Calculated properties

Formula  Space group  Case  Functional  Remark  Result
(110) tetragonal In3PtSc4 surface  P4/mmm, #123  6.8 Å thick layer  HSE  -  vacuum work function 3.96 eV
Si27PC4  P1  middle pair  HSE  doubtful: it includes the strain energy of another functional's geometry  binding energy Eb of the defect pair (negative for attraction) 0.399 eV
(10-11) rhombohedral GaAg2Ca4 surface  R-3m, #166  13.1 Å thick layer  r2SCAN+D3(BJ)  -  near-Fermi-level density of states (DOS, window half-width ≈ 0.2 eV) 0.529 states/eV per atom
(10-10) hexagonal Cu5Au surface  P-62m, #189  15.6 Å thick layer  EAM (force field)  -  surface energy γ 1.56 J m-2